First-principles data

| compound | space group | method | plasma energy [eV] | square root of the mean-square Fermi velocity [×10⁵ m/s] | electrical resistivity times electron MFP [×10⁻¹⁶ Ω m²] | lowest plasma frequency ωp [eV] | largest intraband plasma frequency [eV] | product of resistivity and electron mean free path along the most favourable axis [×10⁻¹⁶ Ω m²] |
|---|---|---|---|---|---|---|---|---|
| Sc3HfNi2 | Pmc21 | DFT-r2SCAN | 2.26 | 2.01 | 21.3 | 1.98 | 2.72 | 14.8 |